Simulation summary

HSE06 predicts that hexagonal delafossite YCuO2 (+0.8% uniaxial strain along [0001]) has a volume of 15 Å³ per atom. MACE-MPA-0 (machine-learned potential) predicts that orthorhombic Ge1 Ir1 Mo1 in Imma has a lowest optical phonon at the zone centre (negative if imaginary) of 28.11 cm⁻¹.